DFT results

| compound | space group | system | method | remark | result |
|---|---|---|---|---|---|
| clean Si(100)-p(2×2) with buckled dimers | - | surface Si atom (bonded to 3 Si, and to S of the adsorbate; 0.2 Å below the adsorbate-free surface's top heavy atom) beside reacted H2S (split into SH (on Si) and H (on Si)), surface coverage 0.85 nm⁻² | r²SCAN+rVV10 | other products may be lower | lower end of the Si–Si bond-length range 2.36 Å; maximum bond distance r_max(Si–Si) 2.44 Å; r(Si_surf–S_ads) 2.16 Å |
| SrTiO3–SrZrO3 perovskite superlattice with (111) orientation | - | period: 3 + 1 cation planes, stress: zero, space group: P-1 | HSE06 on r²SCAN+rVV10 geometries | not checked against measurements | calculated band gap 3.80 eV |
| Al adatom on the Os2Al3-type Ru2Al3(001) surface with Al termination | - | most stable termination, unreconstructed | RPBE | not checked against measurements; uses lower magnetic states in which it wasn't relaxed | effective formation energy (stoichiometric bulk reference, 300 °C) 1.77 eV |
| α-quartz SiO2 | P3221 | Sc on Si's site, charge +1, spin 1, about C1 symmetry, nucleus: O with 1 Si at 1.66 Å, with the most spin | r²SCAN on HSE06 geometries | a lower, rearranged state exists; in a test radical the isotropic part was over 25% off the all-electron value | ¹⁷O isotropic hyperfine coupling constant -53.5 MHz; ¹⁷O axial hyperfine parameter b with A∥ = a + 2b -64.3 MHz |
| Ta in place of Hf at the 180° domain wall on (100) in polar orthorhombic (Pca21) Hf0.5Zr0.5O2 | - | with the tetragonal pattern reversed and the polar layers in register, cations ordered in planes that alternate along c, charge +1, defect at (0, 0, 0) of the non-polar parent's cell, one defect per 51 Å² of wall, wall moving with oxygen crossing the cation plane | HSE06 on r²SCAN+rVV10 geometries | not checked against measurements; uncorrected for its images' field, which can attract the wall | ΔE‡ of the domain-wall step through the defect, easier direction 0.164 eV; activation energy of the single wall step that crosses the defect, taken in the harder direction 0.235 eV; highest overall energy barrier for domain-wall motion past the defect in the easier direction 0.196 eV; E_a for domain-wall motion past the defect (overall, hard direction) 0.235 eV |
| the gas-phase dissociative ionization e⁻ + GeCl3Br → GeCl3⁺ + Br + 2 e⁻ | - | - | PBE0-D3(BJ)//ωB97X-D3(BJ) | not checked against measurements | thermochemical onset at 0 K 11.68 eV |
| clean amorphous Al2O3 surface | - | reaction Al(OCH3)* + CH3OH(g) → Al(OCH3)2* + H* (on O) at a top Al atom (originally bonded to 3 O), cell area 1.11 nm² | ωB97M-V//r²SCAN+rVV10 | not checked against measurements; one patch of a glass that a learned potential made | energy of reaction for ligand uptake -2.62 eV |
| wurtzite AlN with In on 33.3% of the cation sites | - | (0001) film at -1% biaxial strain, one quasi-random Al32In16N48 cell | LDA | not checked against measurements | cell length a 3.187 Å; c-axis length 5.229 Å |
| bare Cu(111) | - | Cl atom (in C3H7Cl2Si; bonded to Si) of reacted Si(nPr)Cl3 (split into C3H7Cl2Si (on Cu) and Cl (on Cu)), coverage 1.14 per nm² | RPBE ΔSCF on r²SCAN+rVV10 geometries | not checked against measurements; other products may be lower | core-level Cl 2p3/2 binding-energy shift (relative to Cl bonded to Si in gaseous Si(nPr)Cl3, after adding the adsorbate-free surface's work function) -2.48 eV |
| ZrO2 (polar orthorhombic Pca2₁) doped with Al on 6.25% of the cation sublattice and charge-balanced by vacancies on 1.56% of O sites | - | Zr30Al2O63 SQS (one configuration), (111) film strained biaxially by 0%, collective polarization reversal with role reversal of polar and spacer layers | r2SCAN | the same calculation in r2SCAN+rVV10 missed its lab check; real films switch at far lower fields | forward-switching intrinsic E_c, from the steepest gradient of the energy–polarization path 4.7 MV/cm; intrinsic coercive field for backward switching, from the steepest slope of the energy path 3.0 MV/cm |
| aqueous oxidation of the Si-Si bond of Si(OH)-Si across the dimer of a nine-atom cage cut from Si(100) and capped with H (a cluster model of silicon) by H2O2 | - | extra explicit H2O: 3, etchant: 1 mol/L, reaction type: multistep oxidation | B3LYP-D4/C-PCM | this method missed its lab check | G(top) − G(bottom) at 25 °C for the two points that set the ωB97M-V barrier 88.4 kJ mol⁻¹ |
| reaction ring-C6* → chain-C6* on Si-terminated MnP-type RhSi(011) (axes b < a < c) | - | chain-C6: a chain of bare carbon atoms, ring-C6: a ring of bare carbon atoms | rev-vdW-DF2 | this method missed its lab check | activation energy from the adsorbed reactant 0.67 eV |
| amorphous Si3N4 with 4.3 NH2 and 4.3 NH per nm² | - | reaction [C5H9O2]* + Ru(EtCp)2 → EtCp* + [C5H9O2]Ru(EtCp) (Ru(EtCp)2 = bis(ethylcyclopentadienyl)ruthenium) at a full inhibitor layer of pivalic acid (bound by tBuCOOH + NH2* → C5H9O2* + NH3; 3.4 per nm²), less one molecule per cell,, 1.16 nm² cell | ωB97M-V//r²SCAN+rVV10 | not checked against measurements; from a constrained structure, not a true saddle; its edge-sharing tetrahedra may be unusually reactive; one patch of a glass that a learned potential made; the slab has a lower form | energy of the transition state with respect to the separated reactants 5.45 eV; surface reaction barrier starting from the adsorbed state 6.47 eV |
| protonolysis reaction Al(CH3)2Cl + (CH3)2NNH2 → Al(CH3N(CH3)NH)(CH3)2 + HCl in the gas phase | - | - | PBE0-D3(BJ)//ωB97X-D3(BJ) | - | molar reaction enthalpy Δ_rH at T = 298 K 69.7 kJ mol⁻¹ |
| SiCl3OH adsorbed on the Si-terminated Mo5Si3(110) surface | - | - | optB88-vdW//rev-vdW-DF2 | the same calculation in rev-vdW-DF2 missed its lab check | chemisorption or physisorption energy (negative if bound) -0.59 eV; reaction energy of formation from gaseous H2O, SiH4, HCl and H2 -3.99 eV |
| cyclic adsorbate cyclo[C(CHCH)CHCHCHCHCH] on a Mo(111) slab | - | - | rev-vdW-DF2 | - | net Bader charge of the adsorbate -1.84 e; adsorption-induced work function change at a coverage of one adsorbate per 1.2 nm² -0.46 eV; harmonic ν_max of the adsorbate 3063 cm⁻¹ |
| N-substituted rutile TiO2 with interstitial hydrogen (16-f.u. supercell, 1 N_O, 1 H_i) | - | lowest-energy configuration found, relaxed at zero stress, space group Cm, ideal rutile axes a ≤ b, single domain, clamped, 0 K | LDA | the same calculation in r2SCAN+rVV10 missed its lab check; the rutile cell can't hold a distortion that may lower it; undoped rutile TiO2 comes out much too soft | dielectric constant along c between fields of ±1 MV/cm 232; induced polarization along c at 1 MV/cm 20.46 μC/cm²; W_st (1 MV/cm, E ∥ c) 9.78 J/cm³ |
| bare (0001) face of ruthenium | - | reaction [C2H5O]* + HfCl4 → Cl* + [C2H5O]HfCl3 at a full inhibitor layer of ethanol (bound by EtOH → C2H5O* + ½ H2; 5.7 per nm²), supercell area of 1.57 nm² | rev-vdW-DF2//r²SCAN+rVV10 | not checked against measurements; a lower path may exist; from a constrained structure, not a true saddle; the top may be a constrained point on the way into the layer | energy of the transition state with respect to the separated reactants -0.04 eV |
| *Hf(NH2)Cl3 → *Hf(NH)Cl3 + *H on the Hf/N-terminated HfN(100) facet | - | - | r²SCAN+rVV10//rev-vdW-DF2 | this method puts whole depositions too far uphill; the program warned about an electronic state | ΔE of reaction with adsorbates at infinite separation -0.49 eV |
| Pd2Si | P-62m | O trapped at a vacancy of Pd, the lowest of the inequivalent Pd sites, O next to 2 Si, including the vacancy's formation, O taken from O2 gas, removed Pd referred to the pure element | r²SCAN+rVV10 on rescaled r²SCAN geometries | not checked against measurements; the whole cell distorts, so it may depend much on the cell's size | E_sol (no ZPE) -0.06 eV; solution energy E_sol with r²SCAN ZPE -0.04 eV |
| polar orthorhombic (Pca21) ZrO2 with Sc on 6.25% of the cation sites and F on 3.12% of the anion sites | - | stress-free, one quasi-random Zr30Sc2O62F2 cell, single domain, axis 1 the long one and 3 along the polarization as counted from fluorite | r²SCAN+rVV10 | not checked against measurements | elastic stiffness C11 371 GPa; elastic stiffness C22 380 GPa; elastic stiffness C33 372 GPa; elastic stiffness C23 125 GPa; elastic stiffness C13 107 GPa; elastic stiffness C12 143 GPa |
| pair of neutral Ga and Rh atoms in vacuum | - | most stable electronic state found within the spin-unrestricted approach | scalar-relativistic r²SCAN | spin-contaminated, so the true ground state's may differ | twice the total spin projection (2S_z) at 0.3 Å 0.00 |
| Si–O bond-breaking reaction in aqueous OH⁻ etching of SiGe oxide, modeled by the SiF3-OGe(OH)3 cluster | - | 3 additional explicit H₂O, etchant at 1 mol L⁻¹, associative reaction path | ωB97M-V/C-PCM//B3LYP-D4 | this method missed its lab check | Gibbs free energy of the third intermediate (adduct) relative to the separated reactants at 25 °C -57.1 kJ mol⁻¹; G(product complex) − G(separated reactants) at 25 °C -86.5 kJ mol⁻¹ |
| W(CO)6/NiAl(110), clean surface | - | adsorbed as the whole molecule, 1.08 per square nanometre | r²SCAN+rVV10 | at best metastable, as a reacted form is lower in r2SCAN+rVV10 | net Bader charge of the adsorbate -1.47 e; adsorbate-induced work-function shift, Δφ -0.10 eV |
| reaction RhCp(CO)2* → Rh(cyclo[CCHCHCHCH])(CO)2* + H* on Rh(111) | - | - | harmonic transition-state theory on rev-vdW-DF2 | this method missed its lab check on barriers; it probably has a faster way to split | log10 k_fwd (s⁻¹) at 200 °C 8.7; log10 k_fwd (s⁻¹) at 300 °C 9.4; log10 k_fwd (s⁻¹) at 400 °C 9.8; log10 of the probability of reaction per surface impingement from the gas at 300 °C 0.0 |
| β-Ga2O3 | C2/m | Ir on Ga's site, on the 4i site with 6 O neighbours at a mean 2.00 Å | DD-RSH-CAM | spin-orbit coupling matters here, and is left out; less sure for a partly filled d or f shell; the carriers may be the host's own; a charge may not be stable; the host's gap may be too wide | E(+3/+2) - E_VBM 1.38 eV; E_CBM - E(+3/+2) 4.36 eV |
| pair of neutral Cr and Xe atoms in vacuum | - | state: lowest found, energy reference: free atoms | scalar-relativistic ωB97M-V | not checked against measurements | potential energy of interaction with the atoms 1.3 Å apart 54.73 eV; potential energy of interaction with the atoms 1.4 Å apart 37.28 eV; potential energy of interaction with the atoms 1.5 Å apart 25.64 eV; potential energy of interaction with the atoms 1.6 Å apart 17.73 eV; potential energy of interaction with the atoms 1.8 Å apart 8.538 eV; potential energy of interaction with the atoms 2 Å apart 4.103 eV |
| gas-phase dissociative electron attachment e⁻ + nBuNH2 → nBu⁻ + NH2 | - | parent molecule: butylamine | ωB97M-V//ωB97X-D3(BJ) | not checked against measurements | thermochemical onset at 0 K 3.64 eV |
| amorphous gallium zinc oxide with an atomic Ga:Zn ratio of 2:1 | - | Zn atom (bonded to 4 O; 2.88 Å from the defect) at interstitial H (charge +1; as a hydroxyl; nearest metals Zn at 2.2 Å, Zn at 2.4 Å, Zn at 2.5 Å, Ga at 2.7 Å and Zn at 2.9 Å) | LAK on r²SCAN geometries | such values missed their lab check; a learned potential made the glass; the sign means little, as η is near 1 | ⁶⁷Zn quadrupolar coupling constant C_Q 13.2 MHz |
| H interstitial in an amorphous Ga-Zn mixed oxide (Ga:Zn = 1:1 by moles of metal) | - | per-site values, averaged | HSE06 | a learned potential made the glass; not checked against measurements; the RPA puts such levels lower in energy | level depth E_C − ε(+1/-1) with charge -1 limited to the hydride form -0.34 eV |
| PH3 adsorbed on bare β-Mo2N(001) | - | coverage 0.69 per nm², intact | vdW-DF2 | the surface is metastable, as it has a lower form; at best metastable, as a reacted form is lower in r2SCAN+rVV10 | shortest adsorbate–surface P–Mo distance 2.58 Å |
| Re_W defect in freestanding single-layer 2H-WSe2 at −2% biaxial strain | - | - | rev-vdW-DF2 | a lower bound, as the guest's own compounds aren't counted; not checked against measurements | defect formation energy in the neutral charge state, W-rich limit, hcp Re reference 1.52 eV; defect formation energy in the neutral charge state, Se-rich limit, hcp Re reference 0.08 eV |